{"compound": "aminated (001) surface of monoclinic HfO2 with 3.8 bridging NH2 and 3.8 bridging OH groups per nm²", "system": "O atom (in C2H3O2; bonded to C, and to 2 Hf of the surface) of reacted acetic acid (split into C2H3O2 (on Hf) and H (on N)), areal coverage of 0.95 per square nanometer", "method": "r2SCAN+rVV10", "remark": "the surface is metastable, as it has a lower form; other products may be lower", "O–C bond length [angstrom]": 1.33, "shortest O–Hf_surf bond distance [angstrom]": 2.24, "longest adsorbate–surface O–Hf bond [angstrom]": 2.27, "perpendicular height above the outermost heavy atom of the adsorbate-free substrate [angstrom]": 0.0}
{"compound": "hydroxylated α-cristobalite SiO2(101) (single silanols, 4.9 OH/nm²)", "system": "O atom (in C8H11O2Si; bonded to C and Si; accepting an H bond from O; one of 2 alike) of the adsorbed product of the step O-H* + SiPh(OMe)3 → O-SiPh(OMe)2* + MeOH, areal coverage of 0.61 per square nanometer", "method": "r2SCAN+rVV10", "remark": "the product may have lower forms", "O–C bond length [angstrom]": 1.44, "O–Si bond length [angstrom]": 1.64, "H···acceptor distance of the hydrogen bond accepted from O [angstrom]": 1.87, "perpendicular height above the outermost heavy atom of the adsorbate-free substrate [angstrom]": 1.5}